formula & space group & case & theory & remark & result \\
\hline
cubic In2O3 & - & carbon-for-oxygen substitution, charge +3, spin 1/2, about C1 symmetry, nucleus: C with 2 O at 1.28 Å and 1 In at 2.12 Å, part of the defect, 2.12 Å from the atom with the most spin & PBEsol on HSE06 geometries & this charge is never the stable one & isotropic ¹³C hyperfine coupling constant 82.2 MHz; axial component b of the carbon-13 hyperfine tensor (A∥ = a + 2b) 6.12 MHz; integrated spin magnetization in the atom's Voronoi volume 0.062 electrons \\
a-In-Ga-O (cation ratio In:Ga = 2:1) & - & O atom (bonded to 2 In and 2 Ga; 3.77 Å from the defect) at an O vacancy (charge 0; the missing O was bonded to 1 In and 2 Ga; nearest metals In at 1.5 Å, Ga at 1.9 Å, In at 3.2 Å, Ga at 3.2 Å and Ga at 3.4 Å) & DFT (r2SCAN) & such values missed their lab check; a learned potential made the glass; includes a lasting rearrangement of the glass & ¹⁷O quadrupolar coupling constant C_Q -0.96 MHz; quadrupolar asymmetry parameter ηQ 0.76 \\
GaAs & - & defect pair of a tellurium-for-arsenic substitution and a gallium-site vacancy, charge -1, spin 1/2, about Cs symmetry, nucleus: As with 4 Ga at 2.45 to 2.47 Å, 4.05 Å from the atom with the most spin & PBEsol on HSE06 geometries & sensitive to the k-mesh; rough, as it's sensitive to the k-mesh & arsenic-75 quadrupolar coupling constant CQ 7.64 MHz \\
amorphous indium gallium zinc oxide with an atomic ratio of In:Ga:Zn = 2:3:1 & - & O atom (bonded to 1 In and 1 Ga; 3.86 Å from the defect) at interstitial H (charge +1; as a hydroxyl; nearest metals Ga at 2.6 Å, In at 2.7 Å, In at 2.7 Å, Zn at 3.2 Å and Ga at 3.2 Å) & LAK on r²SCAN geometries & such values missed their lab check; a learned potential made the glass; includes a lasting rearrangement of the glass & ¹⁷O quadrupolar coupling constant C_Q -5.71 MHz \\
monoclinic ZrO2 & P21/c & In on Zr's site, charge +1, spin 1, about C1 symmetry, nucleus: O with 2 Zr at 2.17 to 2.32 Å and 1 In at 2.21 Å, with the most spin & r²SCAN on HSE06 geometries & a lower, rearranged state exists; in a test radical the isotropic part was over 25% off the all-electron value & a_iso(¹⁷O) -43.7 MHz; ¹⁷O dipolar hyperfine coupling T (A∥ = a_iso + 2T) -53.9 MHz \\
amorphous In-Ga-Zn oxide (In:Ga:Zn = 1:4:1) & - & Zn atom (bonded to 4 O; 3.80 Å from the defect) at interstitial H (charge +1; as a hydroxyl; nearest metals Ga at 2.4 Å, Ga at 2.6 Å, In at 2.6 Å, Zn at 2.8 Å and In at 3.3 Å) & DFT (r2SCAN) & not checked against measurements; a learned potential made the glass; includes a lasting rearrangement of the glass; without the cell's charged background, about 0.2 eV higher per unit of positive charge; with the core hole its sign may differ & Zn 1s XPS binding energy shift (initial-state approximation) referenced to the mean of all Zn sites in the defect-free film 0.05 eV; initial-state Zn 1s core-level binding energy shift relative to the same atom in the defect-free structure -0.08 eV \\
Aurivillius-phase SrBi2Ta2O9 & Cmc21 & interstitial Ar & DD-RSH-CAM & the carriers may be the host's own; a lower state may be missing; this method missed its lab check & lowest charge state that is stable 0.00 e \\
gas-phase conversion of Ti(NH2)3F to Ti(NH2)4 via protonolysis by NH3 with release of HF & - & - & r²SCAN-D4//ωB97X-D3(BJ) & the same calculation in ωB97M-V missed its lab check on transition metals' reaction enthalpies & heat of reaction ΔH at 298 K 124.7 kJ/mol \\